Formula; Space group; Case; Method; Remark; Result
Li₄Sr; #194; -2.4% uniaxial strain along [0001]; WC; -; near-Fermi-level density of states (DOS, window half-width ≈ 0.4 eV) 0.611 states/eV per atom
Ta6AuCu; Pm-3; -; SevenNet-l3i5 (machine-learned potential); -; cell volume per atom 18 A^3/atom
SSe₅W₃; -; two-dimensional crystal, +2% biaxial strain in its plane; revPBE; doubtful; VBM depth below vacuum 5.1 eV
BrNbP; #187; -; LDA; doubtful; near-Fermi-level density of states (DOS, window half-width ≈ 0.2 eV) 0.421 states/eV per atom
S₂Ti; #29; on the lattice of HfS2; LDA; -; directionally averaged hole effective mass (harmonic mean) 0.532 m_0
BiCa₆N₂Si; #225; -; r2SCAN; -; near-Fermi-level density of states (DOS, window half-width ≈ 0.2 eV) 0.487 states/eV per atom
AsCl₂CsSr₂; #187; +2.25% shear strain between [0001] and [1-100]; HSE06@PBE; -; computed lowest direct band-gap energy E_dir 1.172 eV
NaCr4O8; P1; -; r2SCAN; -; magnetization M 0.7 μB/atom
Ba₂GdO₆W; #139; -; PBE+U; -; magnetization M 0.0 μB/atom
HfTa2NbC4; Cm; -2.25% biaxial strain in the (001) plane, other dimensions held; r²SCAN+rVV10; -; near-Fermi-level density of states (DOS, window half-width ≈ 0.2 eV) 0.283 states/eV per atom
Zn2AsF; R3m; at 5 GPa; PBEsol; doubtful: the gap is so narrow that the bands may be crossed or inverted; computed bandgap 0.0 eV
MoSe₂Te₂Ti; #156; -; LDA; -; enthalpy of formation -0.6 eV atom⁻¹